Calculations on GaIn2Al5Sb4As4 (space group P1, triclinic) with SevenNet-l3i5+D3(BJ) (machine-learned potential) yield a longitudinal speed of sound in a polycrystal of 4.008 km/s, a transverse speed of sound in a polycrystal of 1.728 km/s and an elastic Debye temperature of 192.5 K.